Q: What does r2SCAN+rVV10//PBE0-D3(BJ) give for the gas-phase reaction CoCp2 → CoCp + Cp (remark: not checked against measurements; a ground state's spin is unsure)?
A: The molar reaction enthalpy at 298 K is 394.6 kJ mol⁻¹.